When the band of the Si-O stretch of OH bonded to Si (mixed with the bend of OH bonded to Si; motion of the slab's own bonds; 5 modes per cell) at the reacting site before the step O-H* + Hf(OEt)4 → O-Hf(OEt)3* + EtOH on α-cristobalite SiO2(101) with 4.9 single silanols per nm² (1.6 nm² cell) is calculated with rev-vdW-DF2, the average length of the stretching bonds is 1.644 Å. We ran r2SCAN+rVV10 on the band of the Hf-O stretch of O bonded to Hf and Mo (mixed with the skeletal bend at Mo bonded to four F and three O; symmetric Mo-F stretch of F bonded to Hf and Mo; one mode per cell) at the reacting site after the step O-MoF5* + H2O → O-MoF4(OH)* + HF (earlier: MoF6 binds at O-H and loses F as HF) on hydroxylated monoclinic HfO2(-111) slab carrying 2.3 bridging and 2.3 terminal OH groups per square nanometer (cell area 1.3 nm²) (remark: other bonds also changed, which the equation doesn't show; the product may have lower forms) and found that its average length of the stretching bonds is 2.286 Å and its Cartesian interatomic force constant along the bond is 1.1 eV/Å². When the band of the symmetric Hf-C stretch of CH bonded to two C and Hf (one mode per cell) at the reacting site after the step HfCp(NMe2)3 → Hf(C5H5)(NMe2)2* + NMe2* on clean (100) face of silicon with p(2×2)-ordered buckled dimers (cell area 1.2 nm²) is calculated with PBEsol (remark: the product may have lower forms), the average length of the stretching bonds is 2.438 Å. We ran PBEsol on the band of the antisymmetric N-C stretch of CH3 bonded to N (3 modes per cell) at the reacting site after the step O-H* + Hf(NMe2)4 → O-Hf(NMe2)3* + HNMe2 on OH/NH-terminated β-Si3N4(0001) (6.0 OH nm⁻², 6.0 NH nm⁻²) (cell area 1.5 nm²) (remark: the product may have lower forms) and found that its average length of the stretching bonds is 1.446 Å.